DFT results

At the B1WC level, BeZn3SeTe3 in Pmm2 shows a calculated band gap of 2.22 eV.
At the r2SCAN level, BaFe2C2 in I4/mmm (+3% biaxial strain in the (001) plane, other dimensions held) shows a density of states within about 0.2 eV of the Fermi level of 0.519 states/eV per atom, an energy relative to the unstrained cell of 28.66 meV/atom and a mean in-plane stress, positive in tension of 10.54 GPa.
At the HSE06 level, layered LiNbO₂ shows a calculated band gap of 2.45 eV.
According to HSE06, MgBeCu₂F₈ in No. 2 has a formation energy of -2.59 eV per atom.
According to HSE06, Sn₂GeSi in No. 5 (+2.4% uniaxial strain along [100]) (remark: doubtful) has a calculated smallest direct gap of 0.438 eV.
At the RS-DDH level, Li₂PbS₃ in No. 44 shows a calculated band gap of 2.07 eV.
At the HSE06 level, CaNiS2 in Cmcm (remark: doubtful) shows a calculated band gap of 0.78 eV.
At the r2SCAN level, La₂Si₂O₇ in No. 12 (remark: doubtful) shows a hole mass (harmonic mean over directions) of 2.315 m_e.
According to PBEsol, Ta4Mo3 in I4/mmm has a lattice constant a of 3.204 Å, a lattice constant c of 22.47 Å, a density of 14.56 g/cm³ and a mean distance to the nearest neighbour of 2.755 Å.
At the PBEsol level, Rh₇Ga in No. 225 shows a lowest optical phonon at the zone centre (negative if imaginary) of 115.8 cm⁻¹.
According to MS-B86bl, Hg₂BC₂ in No. 139 has a formation energy of 1.27 eV per atom.
At the PET-OMAD-S (machine-learned potential) level, NbWGe in No. 189 shows an elastic constant C44 of 111.0 GPa, a Poisson's ratio (Hill average) of 0.303, a longitudinal speed of sound in a polycrystal of 5.342 km/s, a transverse speed of sound in a polycrystal of 2.839 km/s and an elastic Debye temperature of 376.3 K.
At the SevenNet-l3i5 (machine-learned potential) level, HfAuLi₂ in No. 216 shows a shear modulus (Hill average) of 14.56 GPa, a Young's modulus (Hill average) of 41.23 GPa, an elastic constant C11 of 97.52 GPa, an elastic constant C12 of 74.10 GPa, an elastic constant C44 of 16.84 GPa and a Poisson's ratio (Hill average) of 0.416.
At the r2SCAN level, Nb₄TaCN₄ in No. 187 shows a resistivity from phonons at 300 K (in the basal plane) of 17.40 μΩ cm, a resistivity from phonons at 300 K (along c) of 81.03 μΩ cm, an electron-phonon coupling constant λ of 0.225 and an electrons' mean free path at 300 K of 9.633 nm.
According to PET-OMAD-S (machine-learned potential), Ca2IrSi in Amm2 has a lowest optical phonon at the zone centre (negative if imaginary) of 108.5 cm⁻¹.
At the PBEsol level, Ir₂Ni₂GeSi in No. 99 shows a bulk modulus of 248 GPa.
At the r2SCAN level, Cu3AsTe4 in P-43m (at 0.5 GPa) shows a density of states within about 0.2 eV of the Fermi level of 0.420 states/eV per atom.
At the SevenNet-0 (machine-learned potential) level, La₂CuSi in No. 38 shows a volume of 25.8 Å³ per atom.
According to MACE-MPA-0 (machine-learned potential), Hf4AlSiC2 in P-6m2 (remark: without LO-TO splitting) has a highest zone-center phonon of 460 cm⁻¹.
At the r2SCAN+SOC level, Pb₂ZnSSe₂ in No. 44 shows a hole mass (harmonic mean over directions) of 0.724 m_e.
At the PBEsol level, CaZrPbO₅ in No. 2 shows a lowest optical phonon at the zone centre (negative if imaginary) of 62.43 cm⁻¹, a mean electronic relative permittivity of 5.366 and a long-wavelength refractive index (mean over directions) of 2.317.
At the HSE06 level, Cs₂K₂Cd₄AsP₃ in No. 8 shows a shortest distance from Cd to its first shell of neighbours of 2.522 Å and a longest distance from Cd to its first shell of neighbours of 2.625 Å.
According to HSE06, TlInCd2F4Cl2 in I4mm (at 1 GPa) has a volume of 21.2 Å³ per atom.
According to HSE06, Na₂YAgI₂Br₄ in No. 1 has a hole mass (harmonic mean over directions) of 1.137 m_e, a shear modulus (Hill average) of 5.98 GPa, a Young's modulus (Hill average) of 15.81 GPa, a highest zone-centre vibration of the computed cell of 198.8 cm⁻¹, a Poisson's ratio (Hill average) of 0.322 and a longitudinal speed of sound in a polycrystal of 2.405 km/s.